Within HSE06@PBE, a 2D form of MoSe3TeW (P2/m, monoclinic) (number of layers: 2) is found to have an electron affinity of 3.7 eV.

Within DFT-PBE, the (010) CN2Nb2Ta surface (Immm, orthorhombic) (d_slab = 6.6 Å) is found to have a theoretical energy band gap of 0.0 eV.

the (110) zinc-blende gallium bismide surface (d_slab = 4.5 Å) was studied in DFT-PBEsol, where its valence band maximum below the vacuum level equals 4.4 eV.

Within DFT-PBE, Al3N4Y (C2/m, monoclinic) is found to have a cell volume per atom of 10 A^3/atom.